Calculated properties

| crystal | case | method | remark | result |
|---|---|---|---|---|
| Pbcn Hf0.5Zr0.5O2 (100) slab in vacuum (4 cation layers) | indices defined for lattice constants 4.9, 5.7, 5.2 Å, hafnium and zirconium occupying alternate planes, nothing adsorbed | r2SCAN+rVV10 | this method missed its lab check | interlayer relaxation between cation layers 1 and 2 relative to the bulk (numbered from the surface, averaged over both faces) -1.0 %; interlayer relaxation between cation layers 2 and 3 relative to the bulk (numbered from the surface, averaged over both faces) 0.6 % |
| freestanding (112)-oriented tetragonal HfO2 (P42/nmc) thin film with a thickness of 8 cation layers | hkl for a 3.6 × 3.6 × 5.2 Å cell, ε_biax = +1.5%, bare | r2SCAN+rVV10 | this method missed its lab check; it may have no barrier to the lower form; only metastable | percent change in the distance between cation planes 1 and 2 with respect to the bulk (counting from the side with the higher vacuum level) -8.0 %; percent change in the distance between cation planes 2 and 3 with respect to the bulk (counting from the side with the higher vacuum level) 1.8 %; percent change in the distance between cation planes 3 and 4 with respect to the bulk (counting from the side with the higher vacuum level) -2.6 %; percent change in the distance between cation planes 4 and 5 with respect to the bulk (counting from the side with the higher vacuum level) 0.5 %; percent change in the distance between cation planes 5 and 6 with respect to the bulk (counting from the side with the higher vacuum level) -2.4 %; percent change in the distance between cation planes 6 and 7 with respect to the bulk (counting from the side with the higher vacuum level) 9.0 % |
| a free-standing (112) film of 8 cation layers cut from tetragonal (P42/nmc) ZrO2 | indexed on a 3.6 × 3.6 × 5.2 Å cell, bare | r2SCAN+rVV10 | this method missed its lab check; it may have no barrier to the lower form; only metastable | interlayer relaxation between cation layers 1 and 2 relative to the bulk (numbered from the surface, averaged over both faces) -22.6 %; interlayer relaxation between cation layers 2 and 3 relative to the bulk (numbered from the surface, averaged over both faces) 12.9 %; interlayer relaxation between cation layers 3 and 4 relative to the bulk (numbered from the surface, averaged over both faces) -7.0 %; interlayer relaxation between cation layers 4 and 5 relative to the bulk (numbered from the surface, averaged over both faces) 4.7 % |
| free-standing (100)-cut membrane of rutile-structured TiO2 (P42/mnm) comprising 6 cationic layers | 2×2 supercell, 1 NH3 adsorbed on each surface per 54 Å² cell | r2SCAN+rVV10 | not checked against measurements | interlayer relaxation between cation layers 1 and 2 relative to the bulk (numbered from the surface, averaged over both faces) -1.9 %; interlayer relaxation between cation layers 2 and 3 relative to the bulk (numbered from the surface, averaged over both faces) 1.9 %; interlayer relaxation between cation layers 3 and 4 relative to the bulk (numbered from the surface, averaged over both faces) -0.9 % |
| free-standing wz-GaN(10-10) (bulk space group P6_3mc, thickness of 3 cation layers) | clean slab | r2SCAN+rVV10 | this method missed its lab check | interlayer relaxation between cation layers 1 and 2 relative to the bulk (numbered from the surface, averaged over both faces) -3.1 % |
| unsupported ultrathin film of alpha-phase Al2O3 (corundum, R-3c) consisting of 8 cation layers parallel to (01-12) | top and bottom surfaces each with 1 additional O bonded as peroxide per 24 Å² in-plane cell, indices in the 4.8 × 4.8 × 13.0 Å basis | r2SCAN+rVV10 | not checked against measurements | interlayer relaxation between cation layers 1 and 2 relative to the bulk (numbered from the surface, averaged over both faces) -2.2 %; interlayer relaxation between cation layers 2 and 3 relative to the bulk (numbered from the surface, averaged over both faces) 0.9 %; interlayer relaxation between cation layers 3 and 4 relative to the bulk (numbered from the surface, averaged over both faces) -0.3 %; interlayer relaxation between cation layers 4 and 5 relative to the bulk (numbered from the surface, averaged over both faces) 0.0 % |
| a free-standing (11-20) film of 10 cation layers cut from wurtzite (P63mc) AlN | with 4 H2O taken up on each face per 27 Å² cell | r2SCAN+rVV10 | not checked against measurements | interlayer relaxation between cation layers 1 and 2 relative to the bulk (numbered from the surface, averaged over both faces) 2.2 %; interlayer relaxation between cation layers 2 and 3 relative to the bulk (numbered from the surface, averaged over both faces) -1.1 %; interlayer relaxation between cation layers 3 and 4 relative to the bulk (numbered from the surface, averaged over both faces) 0.6 %; interlayer relaxation between cation layers 4 and 5 relative to the bulk (numbered from the surface, averaged over both faces) -0.3 %; interlayer relaxation between cation layers 5 and 6 relative to the bulk (numbered from the surface, averaged over both faces) 0.3 % |
| a free-standing (100) film of 6 cation layers cut from rutile (P42/mnm) SnO2 | 2×1 cell, with 1 × (O replaced by 2 Cl) on each face per 30 Å² cell | r2SCAN+rVV10 | not checked against measurements | interlayer relaxation between cation layers 1 and 2 relative to the bulk (numbered from the surface, averaged over both faces) 0.7 %; interlayer relaxation between cation layers 2 and 3 relative to the bulk (numbered from the surface, averaged over both faces) 0.4 %; interlayer relaxation between cation layers 3 and 4 relative to the bulk (numbered from the surface, averaged over both faces) 0.2 % |